{"formula": "amorphous InGaZnO4 of low density (4.75 g/cm³)", "case": "O atom (bonded to 1 Ga and 2 Zn; 2.73 Å from the defect) at an O vacancy (charge 0; the missing O was bonded to 2 In and 1 Ga; nearest metals Ga at 1.4 Å, In at 1.7 Å, In at 2.3 Å, Ga at 3.3 Å and Zn at 3.8 Å)", "xc": "HSE06 on r2SCAN geometries", "remark": "such values missed their lab check; a learned potential made the glass", "C_Q (e²qQ/h) of ¹⁷O [MHz]": 4.64}